First-principles data

r2SCAN run on Mn2FeSi (F-43m), (110) surface finished: adsorption energy of O by r2SCAN = -1.38 eV, adsorption energy of C by r2SCAN = 2.00 eV, adsorption energy of C less that of O by r2SCAN = 3.38 eV
r2SCAN run on Fe6Al2B (P-62m), (10-10) face finished: adsorption energy of O by r2SCAN = -1.479 eV
r2SCAN run on Nb4AlC2 (Cmcm), (130) face finished: adsorption energy of O by r2SCAN = -2.442 eV
r2SCAN run on Sr2Pd10H (Cmm2), (110) surface, slab: large finished: adsorption energy of O by r2SCAN = -0.16 eV
r2SCAN run on CaPd7 (Fm-3m), (111) face finished: adsorption energy of O by r2SCAN = 0.55 eV, adsorption energy of CO by r2SCAN = -2.32 eV, adsorption energy of O less that of CO by r2SCAN = 2.866 eV
r2SCAN run on Cu6InO8 (Fm-3m), (111) face finished: adsorption energy of O by r2SCAN = 2.70 eV, adsorption energy of OH by r2SCAN = 0.47 eV, adsorption energy of O less that of OH by r2SCAN = 2.22 eV
r2SCAN run on Zr10MnBi5 (I422), (101) face finished: adsorption energy of O by r2SCAN = -3.222 eV, adsorption energy of OOH by r2SCAN = 1.76 eV, adsorption energy of O less that of OOH by r2SCAN = -4.98 eV
r2SCAN run on Na2Au5Sn3 (P-4m2), (001) face, slab: large finished: adsorption energy of O by r2SCAN = 0.44 eV
r2SCAN run on La2Ir2Si (C2/c), (11-1) face finished: adsorption energy of O by r2SCAN = -2.57 eV, adsorption energy of C by r2SCAN = 1.94 eV, adsorption energy of C less that of O by r2SCAN = 4.511 eV
r2SCAN run on CoAl2 (Fd-3m), (111) face finished: adsorption energy of O by r2SCAN = -1.836 eV
r2SCAN run on HfAu3 (Pmmn), (021) face finished: adsorption energy of O by r2SCAN = -0.871 eV
r2SCAN run on GdNiO3 (Pnma), (121) surface finished: adsorption energy of O by r2SCAN = 2.25 eV
r2SCAN run on RuIr7 (Fm-3m), (111) face finished: adsorption energy of O by r2SCAN = 0.33 eV, adsorption energy of CO by r2SCAN = -2.15 eV, adsorption energy of O less that of CO by r2SCAN = 2.478 eV
r2SCAN run on YNiBC (P4/nmm), (001) surface, slab: large finished: adsorption energy of O by r2SCAN = -0.536 eV
r2SCAN run on ThFe2Co3 (Cmmm), (110) face finished: adsorption energy of O by r2SCAN = -2.923 eV
r2SCAN run on Ce2Ni5Cu5 (Pmmm), (001) face finished: adsorption energy of O by r2SCAN = -2.49 eV, adsorption energy of C by r2SCAN = 1.93 eV, adsorption energy of C less that of O by r2SCAN = 4.423 eV
r2SCAN run on famatinite Cu3SbS4, (102) face finished: adsorption energy of O by r2SCAN = 1.95 eV, adsorption energy of OH by r2SCAN = 0.56 eV, adsorption energy of O less that of OH by r2SCAN = 1.39 eV
r2SCAN run on YPd (Cmcm), (010) surface finished: adsorption energy of O by r2SCAN = -2.10 eV, adsorption energy of CO by r2SCAN = -1.54 eV, adsorption energy of O less that of CO by r2SCAN = -0.559 eV
r2SCAN run on La5B2N6 (C2/m), (311) face finished: adsorption energy of O by r2SCAN = -2.748 eV
r2SCAN run on L10 FeAu, (101) face finished: adsorption energy of O by r2SCAN = -0.178 eV
r2SCAN run on Y2Rh2In (Immm), (112) face finished: adsorption energy of O by r2SCAN = -1.943 eV
r2SCAN run on Fe6Ga5 (C2/m), (023) face finished: adsorption energy of O by r2SCAN = -0.934 eV
r2SCAN run on HfPtSi (F-43m), (110) face, slab: large finished: adsorption energy of O by r2SCAN = -2.56 eV
r2SCAN run on TlNi3O6 (C2/m), (001) face finished: adsorption energy of O by r2SCAN = 3.367 eV
r2SCAN run on ScCoNiSn (F-43m), (110) face finished: adsorption energy of O by r2SCAN = -2.143 eV
r2SCAN run on Fe6Ga2Al (C2/m), (010) surface, slab: large finished: adsorption energy of O by r2SCAN = -0.45 eV, adsorption energy of OH by r2SCAN = -0.51 eV, adsorption energy of O less that of OH by r2SCAN = 0.06 eV
r2SCAN run on TaAs (I41md) finished: adsorption energy of O by r2SCAN = -1.209 eV
r2SCAN run on Nb6C5 (Pmmm), (310) face finished: adsorption energy of O by r2SCAN = -2.159 eV
r2SCAN run on Fe6AlGe (P4/mmm), (112) face finished: adsorption energy of O by r2SCAN = -0.624 eV
r2SCAN run on TiCoNi2 (P4/mmm), (111) surface, slab: large finished: adsorption energy of O by r2SCAN = -1.376 eV
r2SCAN run on CuAsTe (Pnma), (100) surface, slab: large finished: adsorption energy of O by r2SCAN = 1.444 eV, adsorption energy of OOH by r2SCAN = 4.29 eV, adsorption energy of O less that of OOH by r2SCAN = -2.84 eV
r2SCAN run on Mn3Co4Al (I4/mmm), (114) face finished: adsorption energy of O by r2SCAN = -1.10 eV, adsorption energy of C by r2SCAN = 1.19 eV, adsorption energy of C less that of O by r2SCAN = 2.29 eV